DFT results

* dried amorphous SiO2 substrate with exposed, strained silicon sites and 1.4 × 10¹⁴ free OH groups per cm², C atom (bonded to H and 2 C, and to Si of the surface) of intact adsorbed MgCp2, coverage 0.69 × 10¹⁴ cm⁻²: r2SCAN ΔSCF on r2SCAN+rVV10 geometries (remark: not checked against measurements; one small patch, and a learned potential made the glass; the surface is metastable, as it has a lower form; partly dissociated, with a bond stretched by over 18%; at best metastable, as a reacted form is lower) C 1s BE shift from Cp2Mg vapor (reference atom: C bonded to H, 2 C and Mg) 0.73 eV, initial-state term of the C 1s core-level shift versus C with H, 2 C and Mg neighbours in MgCp2 vapour 1.42 eV, carbon 1s shift, final-state (screening) part, relative to C bonded to H, 2 C and Mg in gaseous magnesocene -0.69 eV
* bare monoclinic HfO2(-111), surface Hf atom (bonded to 6 O, and to Cl of the adsorbate; 0.8 Å below the adsorbate-free surface's top heavy atom; one of 4 alike) beside reacted NbCl5 (split into Cl4Nb (on Hf and O) and Cl (on Hf)), coverage 0.76 per nm²: r2SCAN+rVV10 (remark: other products may be lower) shortest Hf-O bond distance 2.05 Å, distance from Hf to its farthest bonded O neighbor 2.58 Å, length of the Hf-Cl bond to the adsorbed species 2.41 Å